DFT results

Formula; Space group; Case; Method; Remark; Result
wurtzite GaN; P6_3mc, #186; cadmium–fluorine defect pair (Cd_Ga–F_i); HSE06 hybrid DFT; "Cd_Ga–F_i can rearrange into a lower defect; another spin is within 0.1 eV"; spin magnetic moment in the 0 charge state 0 Bohr magnetons
baddeleyite (ZrO2); -; aluminum–nitrogen defect pair (AlZr–NO); HSE06 hybrid DFT; Al_Zr–N_O(+4) has rearranged away from the named sites; spin magnetic moment in the +4 charge state 0 Bohr magnetons
InGaZnO4; P2/m, #10; oxygen divacancy (VO–VO), an ordered alloy; HSE06 hybrid DFT; -; "spin magnetic moment in the +2 charge state 0 Bohr magnetons; spin magnetic moment in the 0 charge state 0 Bohr magnetons"
zinc-blende GaSb; F-43m, #216; zinc–vacancy defect pair (ZnGa–VGa); HSE06 hybrid DFT; -; "spin magnetic moment in the -3 charge state 1 Bohr magnetons; spin magnetic moment in the -4 charge state 0 Bohr magnetons"
α-Al2O3; R-3c; Ca on Al's site next to La on Al's site; HSE06 hybrid DFT; -; "spin magnetic moment in the 0 charge state 1 Bohr magnetons; spin magnetic moment in the -1 charge state 0 Bohr magnetons"
monoclinic HfO2; P21/c; In on Hf's site next to Si on Hf's site; HSE06 hybrid DFT; the host may rearrange around In_Hf–Si_Hf(+2); spin magnetic moment in the +2 charge state 3 Bohr magnetons
4H-SiC; P63mc; Si on C's site next to interstitial O; HSE06 hybrid DFT; "the host may rearrange around Si_C–O_i(+4); Si_C–O_i(+4) may not be converged"; spin magnetic moment in the +4 charge state 0 Bohr magnetons
diamond cubic Si; Fd-3m, #227; tellurium–oxygen defect pair (Te_Si–O_i); HSE06 hybrid DFT; -; "spin magnetic moment in the +2 charge state 0 Bohr magnetons; spin magnetic moment in the +1 charge state 1 Bohr magnetons; spin magnetic moment in the 0 charge state 0 Bohr magnetons"